{"formula": "Ta-Ru compound TaRu3", "sg": "P-6m2", "case": "dilute Rh solute", "xc": "r2SCAN meta-GGA", "remark": "it replaces Ta; with a chemical potential of -1.07 eV for the replaced atom", "solution energy relative to the elemental solute [eV]": -2.26}